r2SCAN with semicore states predicts that a Ga atom (bonded to 4 O at 1.82 to 1.88 Å) (the lower in coupling of 2 such) in amorphous InGaZnO₄ with a low mass density of 5.24 g cm⁻³ (no defects, quench #5) (remark: such values missed their lab check; a learned potential made the glass) has a ⁷¹Ga QCC (C_Q) of 13.5 MHz.
DFT (r2SCAN) gives a Ga atom (bonded to 5 O; 3.81 Å from the defect) at an O vacancy holding one H (charge -1; as H on metal; the missing O was bonded to 2 Ga and 1 Zn; nearest metals Ga at 1.2 Å, Ga at 1.8 Å, Zn at 2.5 Å, Ga at 3.3 Å and Ga at 3.3 Å) in a-Ga-Zn-O (cation ratio Ga:Zn = 5:1) (remark: such values missed their lab check; a learned potential made the glass; metals trap two of the electrons, and in HSE06 such forms are almost never as stable as charge +1) a ⁷¹Ga QCC (C_Q) of -17.5 MHz and an electric-field-gradient (EFG) asymmetry η of 0.44.
HSE06 on r2SCAN geometries gives a Ga atom (bonded to 4 O; 4.00 Å from the defect) at an O vacancy holding two H (charge 0; as two H on metals; the missing O was bonded to 2 Ga and 1 Zn; nearest metals Ga at 1.9 Å, Ga at 2.0 Å, Zn at 2.2 Å, Ga at 3.1 Å and Ga at 3.2 Å) in non-crystalline In–Ga–Zn oxide with [In]:[Ga]:[Zn] = 1:3:2 (remark: such values missed their lab check; a learned potential made the glass) a ⁷¹Ga QCC (C_Q) of -13.8 MHz.
HSE06 on r2SCAN geometries predicts that a Ga atom (bonded to 4 O; 3.73 Å from the defect) at an O vacancy holding two H (charge +2; as one H on metal and a hydroxyl; the missing O was bonded to 1 Ga and 3 Zn; nearest metals Ga at 1.8 Å, Zn at 2.1 Å, Zn at 2.3 Å, Zn at 2.8 Å and Zn at 3.3 Å) in amorphous In-Ga-Zn oxide (In:Ga:Zn = 1:3:6) (remark: such values missed their lab check; a learned potential made the glass; the structure isn't a minimum in HSE06) has a ⁷¹Ga QCC (C_Q) of 11.2 MHz.